Simulation summary

crystal; symmetry; system; functional; remark; result
gas-phase dissociative electron attachment e⁻ + PdCp2 → PdCp + Cp⁻; -; -; r²SCAN-D4//ωB97X-D3(BJ); "not checked against measurements; a ground state's spin is unsure; a structure keeps a stray imaginary mode"; thermochemical threshold energy at 0 K 1.03 eV
Si2Cl6* dissociation to 2 SiCl3* on the Si termination of CoSi2(111), precovered with 16.1 Si per nm²; -; 1.12 nm² cell; RPBE//rev-vdW-DF2; "a lower path, on which other bonds change too, may exist; only an estimate, as no saddle converged; the reactant is unbound in this method, so this means little"; activation barrier from the adsorbed reactant 1.83 eV
reaction Rh(EtCp)(cod)* → Rh(EtCp)* + cod* on Rh(111) precovered with 7.6 O per nm²; -; 1.57 nm² cell, cod: 1,5-cyclooctadiene; rev-vdW-DF2; "this method missed its lab check on clean surfaces' barriers; includes a transfer of charge that depends on the cell, and is probably overstated; the layer has a lower arrangement that the search missed; the search may have missed a lower arrangement of the layer; the path may rise further; only an estimate, as no saddle converged"; activation barrier from the adsorbed reactant 1.36 eV
TiAl; P4/mmm; randomly placed interstitial O atoms, 5.9 per 100 lattice sites; DFT-PBEsol; -; "density 3.95 g/cm³; volume change from the perfect crystal with as many sites (uncertain by 0.5 points or more) 2.2 %"
amorphous oxide of In and Zn in the atomic ratio 2:1; -; "O atom (bonded to 3 In and 1 Zn; 3.17 Å from the defect) at interstitial H (charge -1; as H on metal; nearest metals In at 1.9 Å, In at 1.9 Å, In at 2.5 Å, In at 3.1 Å and In at 3.4 Å)"; DFT-r2SCAN; "not checked against measurements; a learned potential made the glass; the structure isn't a minimum in HSE06; usually not the lowest form at this charge; includes a lasting rearrangement of the glass; without the cell's charged background, about 0.2 eV higher per unit of positive charge; with the core hole its sign may differ"; "initial-state O 1s binding-energy shift (relative to its element's mean in the defect-free film) 0.43 eV; initial-state O 1s binding-energy shift (relative to the same atom without the defect) 0.15 eV"
beta-silicon nitride; -; B–Mg defect pair (B_Si–Mg_Si), charge -2, spin 1/2, about Cs symmetry, nucleus: B with 4 N at 1.56 to 1.63 Å, part of the defect, 1.56 Å from the atom with the most spin; DFT-HSE06; in a test radical the isotropic part was over 25% off the all-electron value; "principal ¹¹B hyperfine value (smallest in size) -16.4 MHz; principal ¹¹B hyperfine value (middle in size) -23.4 MHz; principal ¹¹B hyperfine value (largest in size) -24.7 MHz; core-polarization part of the isotropic ¹¹B hyperfine coupling 2.32 MHz"
the reaction SiH2OH* → SiH2* + OH* on Si-terminated Mo5Si3(110); -; -; rev-vdW-DF2; not checked against measurements; reaction energy (each species adsorbed separately) 0.36 eV
NH2* + O* -> NH* + OH* on Si/Ti-terminated C54 TiSi2 (131) (lattice parameters a < b < c); -; -; RPBE//rev-vdW-DF2; a much lower path may exist; activation barrier from the separately adsorbed reactants 1.45 eV
wurtzite aluminum nitride; -; Au-for-Al substitution (Au_Al), net spin 3 μB at charge +1 and 2 μB at charge 0; HSE06 + one-dimensional multiphonon theory; "other routes probably dominate; depends on where the coupling is taken; such values missed their lab check badly, and real capture can be far faster"; "direct multiphonon capture cross-section at 300 K (hole capture at charge 0) 1.6e-18 cm²; direct multiphonon capture cross-section at 150 K (hole capture at charge 0) 1.3e-18 cm²; direct multiphonon capture cross-section at 450 K (hole capture at charge 0) 2.3e-18 cm²; direct multiphonon capture coefficient at 300 K (hole capture at charge 0) 1.5e-11 cm³/s; activation energy of the capture cross-section near 300 K (hole capture at charge 0) 0.02 eV"
aqueous cleavage of the Ge-O bond of Ge(GeH3)(OH)2-OGeH3 (a cluster model of germanium's native oxide) by water; -; 3 further explicit waters, in pure water, associative path; ωB97M-V/SMD//B3LYP-D4; this method missed its lab check; "gas-phase electronic part of the Gibbs energy barrier at 25 °C -2.9 kJ/mol; continuum solvation part of the Gibbs energy barrier at 25 °C 38.6 kJ/mol; zero-point part of the Gibbs energy barrier at 25 °C 0.6 kJ/mol; thermal enthalpy part of the Gibbs energy barrier at 25 °C -5.0 kJ/mol; entropic (-TΔS) part of the Gibbs energy barrier at 25 °C 59.4 kJ/mol"
amorphous 2:1:2 indium-gallium-zinc oxide; -; "O atom (bonded to 2 In, 1 Ga and 1 Zn; 3.31 Å from the defect) at an O vacancy (charge +2; the missing O was bonded to 2 In, 1 Ga and 1 Zn; nearest metals Ga at 1.6 Å, Zn at 2.1 Å, In at 2.6 Å, In at 2.8 Å and Zn at 3.4 Å)"; DFT-r2SCAN; "not checked against measurements; a learned potential made the glass; without the cell's charged background, about 0.2 eV higher per unit of positive charge; with the core hole its sign may differ"; "initial-state O 1s binding-energy shift (relative to its element's mean in the defect-free film) -0.27 eV; initial-state O 1s binding-energy shift (relative to the same atom without the defect) 0.08 eV"
TaN; P-6m2; Li on Ta's site, rich limits set by the pure elements or spontaneous vacancies, ignoring other compounds; RPBE on r²SCAN geometries; "not checked against measurements; a structure wasn't relaxed in its final electronic state"; "solution energy (Ta-rich, Li from bulk Li) 1.92 eV; solution energy (N-rich, Li from bulk Li) 0.03 eV"